revTPSS gives a 2D form of WMoTe4 (space group No. 51) (2 layers) an EA of 3.80 eV.
PBE0@PBE predicts that the (11-20) surface of ferroelectric LiTaO3 (space group R3c) (10.4 Å film) has an EA of 2.27 eV.
GGA-PBE predicts that the (11-20) surface of Cd2HgS2Se (space group P3m1) (4.3 Å film) has an EA of 4.09 eV.
LDA gives a 2D form of β-gallium(II) sulfide (space group No. 194) (2 layers) an EA of 4.16 eV.
GGA-PBE predicts that a (11-20) film of Sb (about 11 Å thick, with As for the outermost Sb) (remark: doubtful: the k-points may have missed a band edge, or a crossing of bands) has an EA of 4.66 eV.
rev-vdW-DF2 gives a 2D form of HfSn2SSe5 (space group No. 8) (1 layer) an EA of 5.77 eV.
LDA gives Sc2InN3 (001) (space group No. 71) (9.6 Å film) an EA of 3.46 eV.
r2SCAN+rVV10 gives a 2D form of Sb2SeTe2 (space group No. 160) (1 layer) (remark: doubtful) an EA of 4.69 eV.
In experiments on AlN (wurtzite, P63mc), the electron affinity is 1.9 eV (298 K). GGA-PBE predicts that B1 aluminum nitride (001) (6.1 Å film) has an EA of 1.75 eV.
HSE06@PBE gives the (110) surface of Si (space group C2/m) (10.2 Å film, hydrogen-capped) an EA of 3.19 eV.
PBE0@PBE gives a (10-10)-oriented film of cadmium selenide (about 15 Å thick) an EA of 4.13 eV.
GGA-PBE predicts that AgCuCl2 (11-20) (space group No. 156) (7.9 Å film) has an EA of 4.11 eV.
PBEsol+D3(BJ) predicts that a 2D form of Sb2Ge3O9 (space group No. 176) (2 layers) has an EA of 2.25 eV.
rev-vdW-DF2 gives the (11-20) surface of GaAlNAs (space group P3m1) (3.6 Å film) an EA of 3.29 eV.
HSE06@PBE predicts that a sheet of InGaS2 (space group R3m) (4 layers) (remark: doubtful) has an EA of 4.98 eV.
LDA predicts that the (001) face of molybdomenite (lead selenite) (6.4 Å film) has an EA of 2.59 eV.
r2SCAN+rVV10 gives a 2D form of MoSeTe (space group No. 186) (2 layers) (remark: doubtful) an EA of 3.66 eV.
LDA predicts that tetragonal yttrium oxychloride (100) (space group No. 129) (9.8 Å film) has an EA of 1.70 eV.
HSE06@PBE predicts that CsBSe3 (001) (space group No. 14) (12.2 Å film) has an EA of 2.58 eV.
HSE06@PBE gives a (0001)-oriented film of cadmium metastannate (about 15 Å thick (on the ordered crystal's own axes), with Mg for the outermost Cd) an EA of 4.05 eV.
r²SCAN gives a 2D form of Pb3BiSb5Te12 an EA of 4.27 eV.
r²SCAN predicts that Ag2AlGaAs2I2 (100) (space group No. 5) (12.3 Å film) has an EA of 4.03 eV.
HSE06@PBE gives a 2D form of Bi2Sb2Se3Te3 (space group No. 12) (2 layers) an EA of 4.49 eV.
GGA-PBE predicts that a (10-10) film of GaAs (about 10 Å thick, with N for the outermost As) has an EA of 4.69 eV.
LDA gives Ge3Si (11-20) (space group No. 156) (11.9 Å film, hydrogen-capped) an EA of 3.23 eV.
HSEsol predicts that a 2D form of Ti3SSe5 has an EA of 5.39 eV.
GGA-PBEsol predicts that the (110) surface of rock-salt CsCl (space group Fm-3m) (12.5 Å film) has an EA of 1.33 eV.
As measured, HfO2 (phase not stated) has an electron affinity of 2.7 eV. GGA-PBEsol predicts that the (001) surface of rutile HfO2 (space group P42/mnm) (4.8 Å film) has an EA of 2.22 eV.
rSCAN gives the (100) surface of Mg5Se2Te3 (space group C2/m) (4.6 Å film) an EA of 3.70 eV.
PBE+D3(BJ) predicts that the (110) surface of antifluorite Mg2Sn (space group Fm-3m) (4.8 Å film) has an EA of 3.21 eV.
Experiment gives ZrO2 (phase not stated) an electron affinity of 2.07 eV. LDA predicts that the (100) surface of ZrO2 (space group P42/nmc) (10.7 Å film) has an EA of 2.60 eV.
HSE06@PBE gives Cs2HF (11-20) (space group No. 166) (8.6 Å film) an EA of 0.66 eV.